triclinic Li$_4$FeNbW$_2$O$_{12}$ [P1, no. 1] was studied in DFT (r2SCAN), where its elastic shear modulus equals 71 GPa and its elastic modulus (E) equals 177 GPa.
The (11-22) surface of C14 ZrAl2 [P63/mmc] was studied in DFT (r2SCAN), where its work function equals 4.05 eV.
Within DFT (r2SCAN), monoclinic TaNbO$_2$N$_2$ [P2$_1$, no. 4] is found to have an E$_f$ of -2.09 eV/atom.
Sr2RuNbO6 [P4/mbm] was studied in DFT (r2SCAN) (remark: the magnetic order is undecided), where its largest atom-resolved magnetic moment equals 0.70 μB, its saturation magnetic polarisation J$_s$ equals 0.11 T, its absolute spin polarisation at the Fermi level equals 83 % and its magnetic energy difference ΔE = E$_{other}$ − E$_{FM}$ (lowest-energy other order) equals 0.0 meV per magnetic atom.